Calculated properties

Mg5Y (P4/mmm); r²SCAN (remark: doubtful); DOS within ~0.2 eV of EF 0.490 states/eV per atom
BaCd (Pm-3m); TASK; DOS within ~0.2 eV of EF 0.698 states/eV per atom; mean Fermi velocity ⟨vF⟩ 6.721 10⁵ m/s
Co3Cu(110) slab (P4/mmm), 3.5 Å thick film; r²SCAN; DOS within ~0.2 eV of EF 0.852 states/eV per atom; spin polarization around the Fermi energy -57.20 %; maximum local spin moment 1.953 μB
MnNi5, film with its surfaces parallel to the (10-10) planes, thickness ≈ 7 Å, indexed as {11-20} in the underlying hexagonal cell, Pd substituted for the outermost Ni; HSE; DOS within ~0.2 eV of EF 0.239 states/eV per atom; spin polarization around the Fermi energy -17.30 %; maximum local spin moment 4.092 μB
ScTiN(010) slab (Pnma), 9.4 Å thick film; r²SCAN; DOS within ~0.2 eV of EF 0.801 states/eV per atom
ScPtGaAl(010) slab (Cmc2_1), 9.7 Å thick film; HISS; DOS within ~0.2 eV of EF 0.400 states/eV per atom
CsCl-type LaTl(110) slab, 5.5 Å thick film; r²SCAN; DOS within ~0.2 eV of EF 0.969 states/eV per atom
TiPdP, film with its surfaces parallel to the (001) planes, roughly 11 angstroms thick, using the ordered phase's crystallographic axes, outermost titanium atoms replaced by hafnium; GGA-PBEsol; DOS within ~0.2 eV of EF 0.701 states/eV per atom
RhCu4Zn5(101) slab (P4/mmm), 8.7 Å thick film; HSE; DOS within ~0.2 eV of EF 0.296 states/eV per atom
Sr3Zn2Sn4, film with its surfaces parallel to the (110) planes, roughly 9 angstroms thick, using the ordered phase's crystallographic axes, outermost tin atoms replaced by lead; HSE; DOS within ~0.2 eV of EF 0.432 states/eV per atom
IrRhZn4Si2, (11-20) film, about 8 Å thick; r²SCAN; DOS within ~0.2 eV of EF 0.279 states/eV per atom
Ta3W2Mo (P4/mmm), (110) surface, 4.5 Å film; SCAN+rVV10; DOS within ~0.2 eV of EF 1.216 states/eV per atom
MoIr2Co (I4/mmm); mBEEF; DOS within ~0.2 eV of EF 0.540 states/eV per atom; mean Fermi velocity ⟨vF⟩ 4.920 10⁵ m/s; spin polarization around the Fermi energy -7.07 %; maximum local spin moment 1.792 μB
CoPt2Ge4 (C2/m); r2SCAN+rVV10; DOS within ~0.2 eV of EF 0.309 states/eV per atom
BaPtAl2 (R3m), (11-20) surface, 8.7 Å film; r²SCAN (remark: doubtful); DOS within ~0.2 eV of EF 0.536 states/eV per atom
Ti4TaRu3Al2 (P4mm); r²SCAN; DOS within ~0.2 eV of EF 0.929 states/eV per atom